Q: What does PBEsol+SOC give for cesium nickel chloride (Cs2NiCl5) (space group #107)?
A: The maximum local spin moment is 0.650 μB and the max. abs. orbital moment on a single atom is 0.018 μB.

Task: estimate the r2SCAN result for a Sb-for-vanadium substitution in A15 V3Ir (space group #223) (1 in 24).
Answer: density of states within about 0.4 eV of the Fermi energy 0.745 states/eV per atom

Task: estimate the HSE06+D3(BJ) result for Hg3InGa2Te3I3 (space group #157).
Answer: calculated bandgap 1.5 eV

Q: What does HSE06 give for a (11-20) slab of hafnium indium nitride (Hf2InN) (space group #160) (6.4 Å film)?
A: The calculated bandgap is 0.0 eV.

Q: What does r²SCAN+rVV10 give for CaTlSCl (space group #160)?
A: The formation energy is -1.8 eV atom⁻¹.

Task: estimate the PBEsol result for intermetallic TiNi4 (space group #87).
Answer: bulk modulus 214 GPa

Q: What does SevenNet-l3i5 (machine-learned potential) give for intermetallic TiCoNi4Al4(010) (space group #8) (6.1 Å film)?
A: The surface energy per unit area is 1.6 J/m2.

Task: estimate the r2SCAN result for aluminum indium gallium oxide (Al5InGa6O18) (space group #1).
Answer: calculated density 3.995 g/cm³, mean NN distance 1.824 angstrom, lattice constant a 5.660 angstrom, b-axis lattice constant 5.671 angstrom, lattice parameter c 14.25 angstrom and average distance from In to its 5 nearest neighbors 2.116 angstrom

Task: estimate the PET-OMat-S (machine-learned potential) result for a neutral Ti vacancy (site 2 of 2) in Hf3Zr3Ti2N8 (space group Cm) (48-atom cell, from the pure elements).
Answer: ΔEf 2.4 eV

Task: estimate the r2SCAN result for the (010) surface of KTlCdSnTe4 (space group I222) (8.4 Å film).
Answer: ionization potential 5.8 eV

Q: What does HISS give for intermetallic VIr5 (space group #65)?
A: The density of states within about 0.2 eV of the Fermi energy is 0.415 states/eV per atom.

Q: What does HSE06 give for a (110) slab of rubidium silver nickel fluoride (Rb2AgNiF6) (space group #225) (5.9 Å film)?
A: The maximum local spin moment is 0.918 μB.

Task: estimate the HSEsol+SOC result for Pb5S3Se2(110) (space group #12) (8.0 Å film).
Answer: EA 3.9 eV

Task: estimate the PBEsol result for a Ni-for-Si substitution in chromium manganese iridium silicide (CrMnIrSi) (space group #216) (1 in 8) (remark: doubtful).
Answer: energy of substitution 1.8 eV

Task: estimate the HSE06 result for a Ga-for-B substitution in h-boron nitride (3.12% Ga).
Answer: calculated largest energy gap near the Fermi level 5.129 eV and calculated HOMO-LUMO gap 5.129 eV
Experimentally, undoped BN (hexagonal, P63/mmc) has a band gap of 6.4 eV (approximate).

Q: What does HSE06 give for intermetallic Ni4Cu3Zn(100) (space group #139) (9.9 Å film) (remark: doubtful: the cells may be in different spin or electronic states, so their differences needn't come from the stated change)?
A: The electron work function is 4.8 eV.